formula & space group & theory & remark & largest local moment [μB] & saturation magnetization [T] & energy of the lowest non-ferromagnetic order relative to the ferromagnetic state [meV per magnetic atom] \\
\hline
monoclinic ScGa₂CrSe₆ & No. 8 & r2SCAN+rVV10 & the magnetic order is undecided & 2.95 & 0.15 & 0.0 \\
Cu2MoO5 & I41/a & r2SCANh & - & 0.68 & 0.00 & -5 \\